First-principles data

Calculations on HfTaSi2 [Pmmm] with PET-OMat-S (machine-learned potential) yield a volume of 17 Å³/atom.
Calculations on WMoSe$_{4}$ [P$\bar{3}$m1] with PBE+D3(BJ) yield a volume of 20 Å³/atom.